First-principles data

MS1 predicts that ferroelectric orthorhombic ZrO₂ has a harmonic average of the effective mass of holes over crystal directions of 1.917 m₀.

rVV10 gives triclinic C₆H₁₂O₆Re₂S₂ in P1̄ (at 2 GPa) (remark: doubtful) a harmonic average of the effective mass of holes over crystal directions of 5.487 m₀.